{"formula": "TiGaSbO6", "sg": "P4_2nm, no. 102", "xc": "r2SCAN", "⟨V_Bader⟩(Ga) [Å3]": 7.0, "⟨V_Bader⟩(Ti) [Å3]": 6.8, "⟨V_Bader⟩(Sb) [Å3]": 8.8, "⟨V_Bader⟩(O) [Å3]": 12.2}
{"formula": "YbPdO3", "sg": "Cmcm", "xc": "r2SCAN", "formation enthalpy [eV/atom]": -1.9}
{"formula": "CoNiHgF6", "sg": "P-31c, no. 163", "xc": "r2SCAN+U", "Ni-site μ_spin magnitude (incl. SOC) [μ_B]": 1.74, "Co-site μ_spin magnitude (incl. SOC) [μ_B]": 2.64, "net μ_spin (SOC) [μB per formula unit]": 1.00}
{"formula": "Mn2K3I2Cl5", "sg": "I4/mmm, no. 139", "xc": "r2SCAN+U+rVV10", "hull distance [meV atom⁻¹]": 2, "density ρ [g/cc]": 3.17, "formation energy per atom including spin-orbit coupling [eV/atom]": -1.773}
{"formula": "Zn3ZrY", "sg": "Cmcm, no. 63", "xc": "r2SCAN", "Zn–Zn nearest-neighbor distance [Å]": 2.49, "Zr–Zn nearest-neighbor distance [Å]": 2.86, "Y–Zn nearest-neighbor distance [Å]": 3.03}
{"formula": "RaTl2S2", "sg": "R-3m, no. 166", "xc": "r2SCAN+rVV10", "conduction-band effective mass [m₀]": 0.48}
{"formula": "Cr3Ti2Si", "sg": "R-3m, no. 166", "xc": "r2SCAN", "real part of the dielectric function at 633 nm": -2.5, "absorptive part ε2 of the complex permittivity for 633 nm light": 29}
{"formula": "Eu3SbO7", "sg": "Cmcm, no. 63", "xc": "r2SCAN", "calculated energy gap [eV]": 0.1}